Computed values

crystal	symmetry	system	method	remark	electron work function [eV]	lab value
eta-Ti3N2(11-20) surface	-	t_film = 7.5 Å	DFT (LDA)	-	3.22	-
IrRh4	-	slab cut parallel to the (110) plane, approx. thickness: 8 Å, orientation: {210} (parent cubic basis)	DFT-PBEsol	-	4.74	-
MgTiIrGa	F-43m	(110) surface, 19.7 Å film	DFT-HSE06	-	4.15	-
RhMn3Te8	-	sheet	DFT-HSE06	-	4.84	-
ZrCoZn	P-62m	(10-10) surface, 11.7 Å film	MVS	-	3.68	-
TiVC(11-20) surface	R3m	t_film = 7.5 Å	v2-sregTM	-	3.29	-
CoSn4(1 0 0) surface	P4/nbm	t_film = 6.2 Å	DFT (LDA)	-	4.61	-
Mg4AgGa5(1 1 0) surface	P4/mmm	t_film = 4.2 Å	DFT-PBEsol	doubtful	3.75	-
A15 Cr(0 0 1) surface	-	t_film = 10.7 Å	vdW-DF3-opt2	-	5.07	Cr (Im-3m): work function = 4.5 eV (in vacuum)
Ca3Mg2Al	-	(110) film, about 11 Å thick, with La for the outermost Ca	DFT-PBEsol	-	3.13	-
Y6Al2C(1 1 1) surface	Fm-3m	t_film = 11.1 Å	DFT-PBEsol	-	3.58	-
Ca3Pd2Au	P4/mmm	(110) surface, 9.9 Å film	DFT-r2SCAN	-	2.91	-
TiCoGeSi(1 0 0) surface	Pmn2_1	t_film = 3.8 Å	DFT-PBEsol	-	4.66	-
Ti4Pt5Zn(1 1 0) surface	P4/mmm	t_film = 7.9 Å	r2SCAN+SOC	-	4.32	-
MnAl6Si2(10-10) surface	P-62m	t_film = 5.9 Å	optB86b-vdW	-	4.26	-
Fe3Ga	-	slab cut parallel to the (10-10) plane, t ≈ 13 Å, outermost Fe atoms replaced with Co	BEEF-vdW	-	4.86	-